According to hybrid DFT (HSE06), the V_O-Sr_Hf associate in monoclinic hafnium(IV) oxide (charge -1, spin 1/2, on the O site with 3 Hf at a mean 2.08 Å, about C1 symmetry, nucleus: Sr with 6 O at 2.27 to 2.54 Å, part of the defect, 3.74 Å from the atom with the most spin) has a f-electron spin density integrated over the atomic PAW sphere of 0.002 electrons. At the r²SCAN on HSE06 geometries level, the Y_Al-Ti_Al associate in 2H-aluminium nitride (charge -1, spin 1, about Cs symmetry, nucleus: Al with 4 N at 1.89 to 1.92 Å, 2.85 Å from the atom with the most spin) (remark: the isotropic part lacks core polarization) shows an isotropic component of the aluminum-27 hyperfine interaction of 3.21 MHz and an axial part b of the aluminum-27 hyperfine interaction (A∥ = A_iso + 2b) of 0.53 MHz. According to DFT (r2SCAN), a Zn atom (bonded to 4 O; 3.81 Å from the defect) at an O vacancy holding one H (charge +1; as H on metal; the missing O was bonded to 2 In and 1 Zn; nearest metals Zn at 2.0 Å, In at 2.1 Å, In at 2.5 Å, Zn at 2.8 Å and Zn at 3.2 Å) in amorphous In-Zn oxide (In:Zn = 1:5) (remark: not checked against measurements; a learned potential made the glass; without the cell's charged background, about 0.2 eV higher per unit of positive charge; with the core hole its sign may differ) has a Zn 1s binding energy shift in the initial-state approximation, relative to the Zn mean in the pristine film of 0.27 eV and an initial-state Zn 1s core-level binding energy shift relative to the same atom in the defect-free structure of 0.07 eV. According to hybrid DFT (HSE06), Zr on Y's site next to interstitial O in cubic Y2O3 (Ia-3) (charge 0, spin 1/2, on the Y site with 6 O at a mean 2.28 Å, about C1 symmetry, nucleus: Y with 7 O at 2.23 to 2.52 Å, 2.52 Å from the atom with the most spin) (remark: this charge is never the stable one) has a net spin within the atom's Voronoi cell of 0.005 electrons, a p-orbital spin population in the atom's PAW sphere of 0.004 electrons, a d-projected spin magnetization within the atom's PAW sphere of 0.004 electrons and a f-electron spin density integrated over the atomic PAW sphere of 0.002 electrons. At the HSE06 on r²SCAN geometries level, an O atom (bonded to 4 In; 3.78 Å from the defect) at interstitial H (charge -1; as a hydroxyl; nearest metals In at 2.4 Å, In at 2.7 Å, In at 2.8 Å, In at 2.8 Å and Zn at 3.2 Å) in amorphous In-Zn oxide (In:Zn = 5:1) (remark: such values missed their lab check; a learned potential made the glass; it may ionize in a larger cell; metals trap two of the electrons, and in HSE06 such forms are almost never as stable as charge +1; includes a lasting rearrangement of the glass) shows a ¹⁷O quadrupole coupling C_Q (eQV_zz/h) of 2.36 MHz. According to PBEsol ΔSCF on r²SCAN+rVV10 geometries, a surface O atom (bonded to H and Si, and to Zr of the adsorbate; 0.1 Å above the adsorbate-free surface's top heavy atom) beside the adsorbed product of the step O-Zr(NMe2)3* + O → O-Zr(NMe2)2(NMeCH2)* + OH (earlier: Zr(NMe2)4 binds at O-H and loses NMe2 as HNMe2) on α-cristobalite SiO2(101) surface with 4.9 single silanol groups per nm² (adsorbed at a surface density of 0.61 × 10¹⁴ per cm²) (remark: its lab check passed, but had no case like this; the product may have lower forms) has an O 1s core-level binding energy (CLBE, from the surface's pre-adsorption vacuum level, aligned to one measured peak) of 538.81 eV and a ΔBE(O 1s) vs. the substrate peak of 0.87 eV. According to DD-r²SCAN, the V_O-Sc_Hf associate in hafnium zirconate (HfZrO4) (Pc) (O site, 2 Hf + 1 Zr neighbours at a mean 2.11 Å, net moment 1 μB at charge 0 and 0 μB at charge -1, metastable form at charge -1) (remark: such values missed their lab check) has an E_em for electron capture at q = 0 (vertical, if radiative) of 0.58 eV and a vertical absorption energy for exciting an electron from the defect at charge -1 to the conduction band of 2.37 eV. At the DFT-PBEsol level, the band of the Hf-Cl stretch of Cl bonded to Hf (mixed with the antisymmetric Zr-O stretch of O bonded to Hf and two Zr; one mode per cell) at the reacting site after the step O-H* + HfCl4 → O-HfCl3* + HCl on hydroxylated monoclinic ZrO2(-111), with 4.5 bridging OH per nm² (1.3 nm² cell) (remark: such values missed their lab check in r2SCAN+rVV10; the product may have lower forms; less sure, as it couples to atoms that were held) shows a harmonic normal-mode frequency of 339 cm^-1. At the DFT (r2SCAN) level, (110) cleavage of CuPd (Pm-3m) (cleaved between atomic layers 2.11 Å apart, each surface terminated by both Cu and Pd) shows a rigid decohesion energy at an opening of 0.15 Å of 0.111 J/m^2, a rigid decohesion energy at an opening of 0.3 Å of 0.371 J/m^2, a rigid decohesion energy at an opening of 0.45 Å of 0.700 J/m^2, a rigid decohesion energy at an opening of 0.5 Å of 0.816 J/m^2, a rigid decohesion energy at an opening of 0.6 Å of 1.047 J/m^2 and a rigid decohesion energy at an opening of 0.8 Å of 1.491 J/m^2. According to hybrid DFT (HSE06), Ga substituting for As near the interface of HfO2 on GaAs(110) (7.3 Å into the GaAs from interface 1, the upper (110) face of GaAs against HfO2, site bonded to 4 Ga) (remark: one site in one model; this method missed its lab check) has a Fermi contact coupling of 69Ga at the atom carrying the most spin, charge state -1 of -36.8 MHz. At the rev-vdW-DF2 level, Al(N(CH3)2)2(MeCp) adsorbed on Al-terminated D023-ZrAl3(110) (remark: this method missed its lab check on binding energies) shows a Gibbs adsorption energy within the harmonic approximation at 200 °C and 10 Pa of -1.36 eV, a Gibbs adsorption energy within the harmonic approximation at 300 °C and 10 Pa of -1.01 eV and a Gibbs adsorption energy within the harmonic approximation at 400 °C and 10 Pa of -0.67 eV. At the HSE06-D3(BJ)//r²SCAN+rVV10 with a ωB97M-V cluster correction level, the reaction Si3H8(g) → Si2H5* + SiH3* (dissociative adsorption) at the two atoms of one dimer (bare Ge and bare Ge) on otherwise Cl-covered Ge(001)-2×1 (2.56 nm² cell) (remark: r2SCAN+rVV10 missed its lab check on barriers; one fragment hasn't reached its own site) shows an activation energy from the adsorbed state of 0.44 eV, an apparent barrier referenced to separated reactants of -0.72 eV and an E_a,overall (largest energy increase from any state to a later one) of 0.44 eV. At the r²SCAN ΔSCF on r²SCAN+rVV10 geometries level, a surface O atom (bonded to H and 2 Zn; donating an H bond to O; 0.2 Å above the adsorbate-free surface's top heavy atom; one of 2 alike) beside intact adsorbed N2H4 on hydroxylated w-ZnO(0001) with a bridging OH coverage of 5.6 nm⁻² (adsorbed at a surface density of 0.92 × 10¹⁴ per cm²) (remark: the slab has an unscreened polarization field; a bond of the surface opens) shows a relaxation contribution to the O 1s chemical shift with respect to the substrate peak of 0.92 eV. According to HSE06 on r²SCAN+rVV10 geometries, wurtzite Al0.67Sc0.33N with 4.17% Mg and 4.17% Si on the cation sublattice (fully relaxed, one Al28Sc16Si2Mg2N48 SQS, lowest unconstrained polarization switching pathway found for 48 f.u.) (remark: not checked against measurements) has a ferroelectric switching barrier of 59.7 meV per formula unit. At the PBEsol on HSE06 geometries level, the N_O-Al_Si associate in hafnium(IV) silicate (HfSiO4) (I4_1/amd) (charge +3, spin 1/2, about C1 symmetry, nucleus: O with 1 N at 1.16 Å and 2 Hf at 2.41 to 2.64 Å, 1.16 Å from the atom with the most spin) shows a ¹⁷O Fermi contact term of 0.82 MHz, a ¹⁷O anisotropic HFCC A_aniso (A∥ = A_iso + 2A_aniso) of -42.8 MHz, a ¹⁷O C_Q of 6.53 MHz and a net spin within the atom's Voronoi cell of 0.239 electrons. According to harmonic transition-state theory on rev-vdW-DF2, the reaction RhCl(PF3)* → Rh(PF3)* + Cl* on Rh(100) (remark: this method missed its lab check on barriers; a ligand is bound by another atom than usual) has a base-10 logarithm of the per-site reverse rate constant in s⁻¹ at 300 °C and unit coverages of 9.7.